Calculated properties

We ran r²SCAN on trigonal La3Tl2Ga in P-3m1 and found that its elastic constant C33 is 99.41 GPa, its elastic constant C44 is 18.93 GPa, its Hill-averaged Poisson ratio is 0.322, its longitudinal wave velocity of the polycrystalline aggregate is 3.150 km s⁻¹, its transverse wave speed cT in a polycrystalline solid is 1.615 km s⁻¹ and its ΘD (elastic) is 173.3 K.
We ran GGA-PBEsol on trigonal Be2Cd4SeTe5 in P3m1 and found that its elastic constant C33 is 93.66 GPa, its elastic constant C44 is 14.51 GPa, its Hill-averaged Poisson ratio is 0.335, its longitudinal wave velocity of the polycrystalline aggregate is 3.515 km s⁻¹, its transverse wave speed cT in a polycrystalline solid is 1.751 km s⁻¹ and its ΘD (elastic) is 190.3 K.
When tetragonal Zr2N2O in I4/mmm is calculated with GGA-PBEsol, the elastic constant C33 is 273.9 GPa, the elastic constant C44 is 17.60 GPa, the Hill-averaged Poisson ratio is 0.386, the longitudinal wave velocity of the polycrystalline aggregate is 6.975 km s⁻¹, the transverse wave speed cT in a polycrystalline solid is 3.007 km s⁻¹ and the ΘD (elastic) is 389.1 K.
When trigonal ZrPtS3Te in P3m1 is calculated with rVV10, the elastic constant C33 is 39.63 GPa, the elastic constant C44 is 10.27 GPa and the Hill-averaged Poisson ratio is 0.280.